rev-vdW-DF2 run on reaction Rh(hfac)(CO)2* → Rh(CF3C(O)CC(CF3)O)(CO)2* + H* on Rh(111) precovered with 7.6 H per nm², 1.57 nm² cell, hfac: hexafluoroacetylacetonate finished: C-H distance in the transition state (breaking bond) = 1.60 Å, magnitude of the transition state's imaginary frequency (rigid slab) = 849 cm-1, net Bader charge on the adsorbate in the transition state = -0.87 e, zero-point correction to the forward barrier = -0.17 eV
rev-vdW-DF2 run on the reaction cyclo[CH(O)CHCHCHCHCH]* → cyclo[CCHCHCH(O)CHCH]* + H* on Ir(100) finished: C-H distance in the transition state (breaking bond) = 1.51 Å, magnitude of the transition state's imaginary frequency (rigid slab) = 830 cm-1, net Bader charge on the adsorbate in the transition state = -0.66 e, zero-point correction to the forward barrier = -0.12 eV
rev-vdW-DF2 run on Langmuir–Hinshelwood step (CH3)2NNH2* + O* → CH3N(CH2)NH2* + OH* on the (0001) surface of Ru precovered with 9.8 O per nm², periodic surface cell of 1.02 square nanometres finished: C-H distance in the transition state (breaking bond) = 1.71 Å, H-O distance in the transition state (forming bond) = 1.04 Å, magnitude of the transition state's imaginary frequency (rigid slab) = 96 cm-1, net Bader charge on the adsorbate in the transition state = 0.05 e, zero-point correction to the forward barrier = -0.14 eV